First-principles data

near-interface Ge dangling bond (back bonds: 2 Ge, 1 O) in Al$_{2}$O$_{3}$ on Ge(001), 0.3 Å into the Ge from interface 2, the lower (001) face of Ge against Al2O3, total charge 0, reaction: Ge-H + H′2 → Ge-H′ + HH′ / r2SCAN+rVV10 (remark: one path at one site in one model; not checked against measurements) / reaction energy, ΔE: 0.00 eV
oxygen vacancy near the Al$_{2}$SiO$_{5}$/GaN(0001) interface, 2.4 Å into the amorphous Al2SiO5 from interface 1, the Ga face, (0001), of GaN against Al2SiO5, total charge +1, reaction: among the atoms of Si-H-Si, a step that breaks O-Al, O-Si, O-Al and Si-H and forms O-H, Al-O and Si-Si / DFT-HSE06 (remark: one path at one site in one model; the products have a lower arrangement; not checked against measurements) / reaction energy, ΔE: 0.94 eV
As dangling bond (backed by three Ga) near the interface of HfO$_{2}$ on GaAs(110), 1.2 Å into the GaAs from interface 2, the lower (110) face of GaAs against HfO2, total charge 0, reaction: As• + H2O → As-OH + H / DFT-r2SCAN (remark: one path at one site in one model; the released atom ends up bonded, not free; an end point may not be fully relaxed; the end is hardly a minimum; the path dips below its start; not checked against measurements) / reaction energy, ΔE: 2.02 eV
ordinary Si-Si bond in the interfacial region of SiO$_{2}$ on relaxed Si$_{0.25}$Ge$_{0.75}$(001), 0.7 Å into the Si0.25Ge0.75 from interface 2, total charge 0, reaction: Si-Si + NH3 → Si-NH2 + H-Si / HISS (remark: one path at one site in one model; an end point may not be fully relaxed; the path dips below its start; not checked against measurements) / reaction energy, ΔE: -0.26 eV
As dangling bond (back-bonded to two Ga) near the Al$_{2}$O$_{3}$/As-terminated GaAs(001) interface, 0.7 Å into the GaAs from interface 1, the upper As-terminated (001) face of GaAs against Al2O3, total charge 0, reaction: among the atoms of As-H + H2O, a step that breaks As-H and O-H and forms As-As, Al-O and H-H / DFT-HSE06 (remark: one path at one site in one model; not checked against measurements) / reaction energy, ΔE: -0.59 eV
regular silicon-silicon bond near the interface of SiO$_{2}$ on Si$_{0.5}$Ge$_{0.5}$(001) biaxially strained to match silicon, 1.6 Å into the Si0.5Ge0.5 from interface 1, total charge 0, reaction: Si-Si + HCl → Si-Cl + H-Si / RPBE (remark: one path at one site in one model; not checked against measurements) / reaction energy, ΔE: 0.65 eV
Si dangling bond with three Si back-bonds in the near-interface region of Si(001) covered by HfSiO$_{4}$, 0.5 Å into the Si from interface 2, the lower (001) face of Si against HfSiO4, total charge 0, reaction: Si• + HCl → Si-Cl + H / DFT-r2SCAN (remark: one path at one site in one model; the released atom ends up bonded, not free; not checked against measurements) / reaction energy, ΔE: -1.32 eV
an O vacancy near the interface of amorphous ZrO2 on amorphous Al2O3, 0.6 Å into the amorphous ZrO2 from interface 1, total charge +2, reaction: H in the O vacancy + H on a nearby anion → the vacancy + H2 / DFT-HSE06 (remark: one path at one site in one model; the vacancy has moved by the end; the reactants have a lower arrangement; the products have a lower arrangement; not checked against measurements) / reaction energy, ΔE: -1.03 eV
an O vacancy near the interface of orthorhombic HfO2(100) on amorphous SiO2, 1.8 Å into the orthorhombic HfO2 from interface 1, total charge 0, reaction: the O vacancy + H2 → 2 H on its cations / RPBE (remark: one path at one site in one model; an end point may not be fully relaxed; the path dips below its end; not checked against measurements) / reaction energy, ΔE: -0.90 eV
silicon dangling bond with two O back-bonds and one Si back-bond near the SiO$_{2}$/Si(110) interface, 1.4 Å into the amorphous SiO2 from interface 1, total charge 0, reaction: Si-Cl + H2O → Si-OH + HCl / DFT-r2SCAN (remark: one path at one site in one model; not checked against measurements) / reaction energy, ΔE: -0.04 eV
near-interface V_O, SiO$_{2}$ on the polar faces of Al$_{0.25}$Ga$_{0.75}$N, 5.9 Å into the amorphous SiO2 from interface 1, the metal face, (0001), of Al0.25Ga0.75N against SiO2, total charge +1, reaction: among the atoms of Si-H-Si, a step that breaks O-Si and Si-H and forms Ga-O and O-H / HISS (remark: one path at one site in one model; may include a change elsewhere in the stack; not checked against measurements) / reaction energy, ΔE: 3.27 eV
near-interface Ge dangling bond (back bonds: 2 Ge, 1 O) in GeO$_{2}$ on Ge(001), 0.9 Å into the Ge from interface 1, total charge 0, reaction: Ge-H + NH3 → Ge-NH2 + H2 / DFT-HSE06 (remark: one path at one site in one model; the bonds that change differ from those named; an end point may not be fully relaxed; may include a change elsewhere in the stack; the path dips below its start; not checked against measurements) / reaction energy, ΔE: -0.44 eV
Ga dangling bond back-bonded to three N atoms near the interface of SiO$_{2}$ on the polar faces of GaN, 0.7 Å into the GaN from interface 1, the Ga face, (0001), of GaN against SiO2, total charge 0, reaction: Ga• + H2S → Ga-SH + H / LC-ωPBE (remark: one path at one site in one model; the dangling bond's spin starts on another atom; the released atom ends up bonded, not free; not checked against measurements) / reaction energy, ΔE: 0.61 eV
threefold-coordinated C atom (Si_3≡C•) near the interface of SiO$_{2}$ on polar 4H-SiC faces, 0.8 Å into the 4H-SiC from interface 2, the C face, (000-1), of 4H-SiC against SiO2, total charge 0, reaction: C-H + HCl → C-Cl + H2 / HISS (remark: one path at one site in one model; the reactants have a lower arrangement; the products have a lower arrangement; not checked against measurements) / reaction energy, ΔE: 4.62 eV
trivalent silicon center bonded to one Si and two O atoms near the interface in SiO$_{2}$-covered Si$_{0.75}$Ge$_{0.25}$(110) strained to match Si, 1.4 Å into the amorphous SiO2 from interface 1, total charge 0, reaction: Si-F + H2O → Si-OH + HF / r2SCAN+rVV10 (remark: one path at one site in one model; an end point may not be fully relaxed; the reactants have a lower arrangement; not checked against measurements) / reaction energy, ΔE: -0.38 eV
intact Al-Sn bond near the interface of a-Al$_{2}$O$_{3}$ on SnO(001), 0.7 Å into the SnO from interface 1, total charge 0, reaction: Al-Sn + HF → Al-F + H-Sn / RPBE (remark: one path at one site in one model; may include a change elsewhere in the stack; the end differs between HSE06 and r2SCAN; not checked against measurements) / reaction energy, ΔE: 0.60 eV